Calculated properties

CoPtNi2 [C2/m] by PBE → ⟨d⟩ from the Pt site to its 12 NNs 2.604 Å